Calculated properties

According to DFT-PBEsol, ordered Si₀.₅Sn₀.₅ in No. 44 has an average volume per atom of 26.7 Å^3/atom.
According to HSE06@PBE, a 2D slab of ordered BiSbSe₀.₅Te₂.₅ in No. 6 (2 layers) has a calculated direct gap Eg,dir of 0.775 eV.
According to PET-MAD-S 1.6 (machine-learned potential), CSi₅ in No. 38 has an average volume per atom of 16.6 Å^3/atom.
According to DFT-PBE, the (11-20) surface of Sn4C3Ge in R3m (3.8 Å film) has a VBM depth below vacuum of 4.81 eV.
According to DFT-PBE, CoNi₂B₃ in No. 12 has a formation energy of -0.29 eV per atom.
At the DFT-PBEsol level, a neutral manganese vacancy defect (v_Mn) in MnFePd₃Ni₃ in No. 115 (32-atom cell, from the pure elements) shows an E_f of 1.81 eV.
At the DFT-PBEsol level, CsScCl₃ in No. 221 shows a formation energy of -2.00 eV per atom.
According to DFT-PBE, Cl substituting for N in Zr3CN2 in I4/mmm (1 in 10) has a density of states N(E) averaged over approximately EF ± 0.4 eV of 0.274 states/eV per atom.
At the RPBE+D3 level, LiBiCl₄ in No. 12 shows a calculated direct gap Eg,dir of 3.143 eV.
According to HSEsol, a neutral fluorine vacancy defect (v_F) in rutile MgF₂ (24-atom cell) has a calculated maximum gap around the Fermi energy of 5.984 eV, a calculated energy gap between occupied and unoccupied states of 1.469 eV, a net spin magnetisation per cell of 1 μ_B and a largest on-site spin moment of 0.039 μ_B. In the lab, undoped MgF2 (P42/mnm) shows a band gap of 12.0 eV.
According to DFT-PBEsol, ordered Ga₀.₇₅Al₀.₂₅Sb₀.₅As₀.₅ in No. 6 has an average distance d_avg from Sb to the 4 nearest atoms of 2.629 Å.
At the RPBE level, the (110) face of rock-salt SrTe (4.8 Å film) shows a VBM depth below vacuum of 4.58 eV.